Simulation summary

Ti9W9Re8Tc6 (Fm-3m, No. 225) by DFT-PBEsol -> density 14.46 g cm⁻³, E_compound − E_competing phases 60 meV per atom, density of states at the Fermi level 0.44 per eV per atom
Ta7Ni18Pd3 (P2_1/m, No. 11), (001) face by RPBE -> C adsorption energy (RPBE) 3.46 eV, O adsorption energy (RPBE) -0.54 eV, ΔE_C* − ΔE_O* (RPBE) 4.00 eV
Sr2IrO3 (Immm, No. 71), (112) face by DFT-r2SCAN -> specific surface energy 0.95 J m-2
Sc3Hf6Ti3AsTe23 (P3) by DFT-r2SCAN -> density 6.58 g cm⁻³, E_compound − E_competing phases 46 meV per atom, cohesive energy of the solid 4.27 eV atom⁻¹, density of states at the Fermi level 0.25 per eV per atom
RaSr2Ge2Si2Se (I4cm, No. 108) by DFT-HSE06 -> theoretical band-gap energy 1.21 eV
CuGaSeS (I212121) by r2SCANh -> volume 20.1 Å^3/atom
Sr2TaVO6 (I4/m, No. 87) by r2SCAN+U -> max. atomic moment 1.47 μB, saturation magnetic polarisation J_s 0.00 T, energetic preference for ferromagnetism over the lowest-lying alternative ordering -32 meV per magnetic atom
Cs6Li5AlAs2Te2Se2 (Pccm, No. 49) by r2SCAN+rVV10 -> K_0 21 GPa
Zn6InAl8Sb9Te6 (C2) by r2SCAN+rVV10 -> volume 29.1 Å^3/atom
Na2Si2O5 (P2/c, No. 13) by DFT-HSE06 -> theoretical band-gap energy 6.32 eV
Cu2PdMoTe4 (P-42m, No. 111) by DFT-r2SCAN -> shear modulus of elasticity 22 GPa, elastic modulus (E) 56 GPa
MnNi2 (Immm, No. 71) by DFT-r2SCAN -> volume 11.4 Å^3/atom
MgZnAs4 (F222) by DFT-r2SCAN -> K_0 48 GPa
GaClF2 (P4/ncc, No. 130) by optB86b-vdW -> volume 17.6 Å^3/atom
cubic antiperovskite Sr3BiN by HSE06 with spin-orbit coupling where it matters, averaged at 300 K, over all directions -> average effective mass of holes with the HSE06 hybrid functional 0.18 m_e
MnTiO4 (P2_1/c, No. 14) by DFT-HSE06 -> theoretical direct band gap 2.46 eV, density 4.76 g cm⁻³, E_compound − E_competing phases 31 meV per atom
Sc4MgCu4Zn (P4/m, No. 83), (120) face by DFT-r2SCAN -> work function 3.64 eV
GaAlS3 (Cmc2_1, No. 36), (010) face by r2SCAN+rVV10 -> E_vac − E_VBM 6.89 eV
CaSnF6 (R-3) by rev-vdW-DF2 -> density 3.52 g cm⁻³, E_compound − E_competing phases -88 meV per atom
Hf6Pb4B3 (P-3m1, No. 164) by DFT-r2SCAN -> net magnetic moment μ 0.00 Bohr magnetons per atom
Rb3GdSc2O6 (C2/m, No. 12), (001) face by DFT-r2SCAN -> specific surface energy 0.54 J m-2
cubic BaNbO3, (100) face, slab: large by RPBE -> E_ads of OH (RPBE) -1.52 eV
BaSiO3 (P6_3/mmc, No. 194) by DFT-r2SCAN -> self-trapping energy of the hole polaron 0.53 eV, position of the hole polaron level relative to the valence band edge 1.94 eV
Tl2W2O7 (P2_1/c, No. 14) by DFT-r2SCAN (remark: without LO-TO splitting) -> top zone-centre optical mode 908 cm⁻¹